First-principles data

Crystal	Space group	Functional	Remark	Mixing enthalpy with respect to Amm2 MnFe5PtCo and Amm2 MnFe5PtNi [meV per atom]
Mn2Fe10Pt2CoNi	No. 44	BEEF-vdW	doubtful: it includes the strain energy of another functional's geometry	1.644